Calculated properties

Pt₃Sb [No. 139], r2SCAN structure; PBEsol; (ρ₀λ)_a, constant mean free path 39.9 ×10⁻¹⁶ Ω m²; ρ₀λ product along c (constant mean free path approximation) 159 ×10⁻¹⁶ Ω m²; ρλ product (constant mean free path, from the direction-averaged conductivity) 53.2 ×10⁻¹⁶ Ω m²
Lu₂ReC₂ [No. 62], r2SCAN structure, axes b < a < c; LAK; (ρ₀λ)_a, constant mean free path 23.8 ×10⁻¹⁶ Ω m²; (ρ₀λ)_b, constant mean free path 20.5 ×10⁻¹⁶ Ω m²; ρ₀λ product along c (constant mean free path approximation) 32.8 ×10⁻¹⁶ Ω m²; ρλ product (constant mean free path, from the direction-averaged conductivity) 24.7 ×10⁻¹⁶ Ω m²
eta2-CuAl, r2SCAN structure, axes b < c < a; LAK; ρλ product (constant mean free path, from the direction-averaged conductivity) 12.3 ×10⁻¹⁶ Ω m²
NaHg [Cmcm], r2SCAN structure, axes c < a < b; HSE06; (ρ₀λ)_a, constant mean free path 15.5 ×10⁻¹⁶ Ω m²; (ρ₀λ)_b, constant mean free path 32.6 ×10⁻¹⁶ Ω m²; ρ₀λ product along c (constant mean free path approximation) 14.1 ×10⁻¹⁶ Ω m²; ρλ product (constant mean free path, from the direction-averaged conductivity) 18.0 ×10⁻¹⁶ Ω m²